Computed values

PBEsol ΔSCF on r2SCAN+rVV10 geometries gives a surface Zr atom (bonded to 5 O, and to C of the adsorbate; 1.0 Å below the adsorbate-free surface's top heavy atom) beside reacted CF2 (split into CF (on O and Zr) and F (on Zr)) on bare monoclinic ZrO2(-111) (coverage 0.75 per nm²) (remark: its lab check passed, but had no case like this; other products may be lower; less sure for a transition metal in a compound) a Zr 3d5/2 chemical shift referenced to the substrate's own Zr 3d5/2 line of -0.08 eV.